Calculated properties

With r²SCAN on r²SCAN+rVV10 geometries, we obtain for an unsupported 8-cation-layer slab model of the (110) surface of cubic fluorite CeO2 (Fm-3m) (H2O coverage of 6 per 42 Å² on each side) (remark: not checked against measurements) an energy relative to the bulk cubic (fluorite, Fm-3m) phase and free H2O at 0 K of -244.8 meV per cation.